Computed values

With HSE, we obtain for Se substituting for Zn in ilmenite-type ZnSiO3 in R-3 (1 in 8) a calculated widest gap in the density of states around E_F of 3.622 eV and a calculated gap between the highest occupied and lowest unoccupied levels of 3.622 eV. With GGA-PBEsol, we obtain for PdRhFe2 in P4/mmm a DOS near E_F (about ±0.4 eV) of 0.874 states/eV per atom and a largest local spin magnetic moment μ_spin of 2.876 Bohr magnetons. With r²SCAN+SOC, we obtain for Al2InAs3 in Cmc21 (remark: doubtful: it includes the strain energy of another functional's geometry) a ΔE_f of -0.55 eV/atom. With Stillinger-Weber (force field), we obtain for ordered Hg0.4Zn0.1Cd0.5S0.6Te0.4 in Cm a volume of 27.7 Å^3/atom. Calculations on the (001) surface of KGaSe2 in C2/c (5.4 Å film) with r²SCAN yield an ionization energy of 5.40 eV. With optB88-vdW, we obtain for a (100)-oriented surface of NiLaGeN in P4/nmm (d_slab = 5.7 Å) (remark: doubtful: it includes the strain energy of another functional's geometry) a specific surface energy of 1.57 J/m². Calculations on a (100) slab of Bi3Pd2Sr2 (around 11 Å in thickness, indices relative to the ordered structure's axes, outermost Bi exchanged for P) with TM (remark: doubtful) yield a DOS near E_F (about ±0.2 eV) of 0.320 states/eV per atom. Calculations on Re on the Sn site in SnSb2Te4 in No. 166 (substitution level 1/4) with r²SCANh yield a net spin magnetization integrated over the cell of 1 Bohr magnetons and a largest local spin magnetic moment μ_spin of 0.623 Bohr magnetons. With r²SCAN, we obtain for RuTaLiSi in F-43m an electron effective mass m* of 0.35 mₑ. With EAM (force field), we obtain for PtMo4Ta5 in P4/mmm an elastic stiffness coefficient c44 of 94.61 GPa, a Poisson's ratio from the Hill-averaged bulk and shear moduli of 0.335, an isotropic aggregate V_P of 4.624 km/s, a S-wave velocity of the polycrystalline material of 2.306 km/s and a Debye temperature derived from elastic moduli of 300.3 K. Calculations on MnTl2Cl2Br4 in I4/mmm with TASK yield a calculated gap between the highest occupied and lowest unoccupied levels of 0.284 eV. With HISS, we obtain for La8GeSe7 in I4/mmm a DOS near E_F (about ±0.4 eV) of 0.418 states/eV per atom. With EAM (force field), we obtain for Pt5W in Cmmm a Hill shear modulus of 42.18 GPa, a VRH-averaged elastic modulus E of 119.2 GPa, a Poisson's ratio from the Hill-averaged bulk and shear moduli of 0.413, an isotropic aggregate V_P of 3.719 km/s, a S-wave velocity of the polycrystalline material of 1.430 km/s and a Debye temperature derived from elastic moduli of 193.4 K. With r²SCAN, we obtain for a neutral Sc-on-Zr antisite (next to 12 Zn and 4 Zr) in ScZr3Zn8 in P3m1 (36-atom cell) a DOS near E_F (about ±0.4 eV) of 0.870 states/eV per atom. With r²SCAN, we obtain for Ge substituting for Al in AgAuAl2O4 in P-6m2 (1 in 8) an a of 2.887 angstrom, a lattice parameter c of 12.53 angstrom, a ⟨d⟩ from the doped site to its 6 NNs of 1.917 angstrom and a ΔV/V (per-atom volumes) of 2.138 %. Calculations on TiTa3Nb2Hf2C8 in P1 with HSE yield a DOS near E_F (about ±0.4 eV) of 0.248 states/eV per atom. Calculations on Sn substituting for In (site 1 of 4) in In4Al3PAs6 in R3m (1 in 12) with r²SCAN+rVV10 (remark: doubtful) yield a substitution energy of 1.34 eV. Calculations on a neutral Ca vacancy (20-fold site) in Ca3Cu7Ga2 in C2/m (36-atom cell, from the pure elements) with MACE-MPA-0 (machine-learned potential) yield a defect formation energy of 1.34 eV. With vdW-DF3-opt2, we obtain for a neutral Cu interstitial in RbMg4Sb3 in P4/mmm (32-atom cell, from the pure elements) (remark: doubtful: it includes the strain energy of another functional's geometry) a defect formation energy of 1.32 eV. With r²SCAN+rVV10, we obtain for a Bi_V center in VS2 in P63mc (1 out of 8) a DOS near E_F (about ±0.4 eV) of 0.481 states/eV per atom, a DOS spin polarization near E_F of 75.03 %, a net spin magnetization integrated over the cell of 7.49 Bohr magnetons and a largest local spin magnetic moment μ_spin of 1.301 Bohr magnetons. Calculations on Zn substituting for Ta (6-fold site) in Ta3B2 in P4/mbm (1 in 18) with HSE yield a substitution energy of 4.05 eV. With r²SCAN+rVV10, we obtain for a (010)-oriented surface of CoScP in Pnma (d_slab = 5.6 Å) a specific surface energy of 2.39 J/m². Calculations on Mg2Ni3As in P63/mmc with r²SCAN yield a DOS near E_F (about ±0.4 eV) of 0.492 states/eV per atom. Calculations on the (110) surface of MgPtPdAl in F-43m (13.1 Å film) with HISS (remark: doubtful: it includes the strain energy of another functional's geometry) yield a specific surface energy of 1.24 J/m². Calculations on CuYSTe in P21/c with SevenNet-0+D3(BJ) (machine-learned potential) yield a ΔE_f of -1.25 eV/atom. With DFT-LDA, we obtain for the (001) surface of LiBiF4 in I41/a (5.6 Å film) a calculated direct gap E_g,dir of 4.229 eV. With DFT-LDA, we obtain for SnNi2Pu2 in P4/mbm (remark: not the ground state) a net magnetic moment μ of 2.00 μB/atom. Calculations on a neutral Sb_P center in Ti4C2SbP in P-6m2 (calculated in a cell of 32 atoms) with AM05 yield a DOS near E_F (about ±0.4 eV) of 0.519 states/eV per atom. Calculations on a sheet of MoSSe in Pnnm (2 layers) with rVV10 yield a cleavage energy of 0.48 J/m². Calculations on BaGeP2 in I-42d with r²SCAN yield a volume of 26.0 Å^3/atom. Calculations on AgAuSb in F-43m with r²SCAN yield a volume of 22.7 Å^3/atom. With r²SCAN, we obtain for the (100) surface of Li2RaSnSe4 in I-42m (7.1 Å film) a calculated direct gap E_g,dir of 2.484 eV.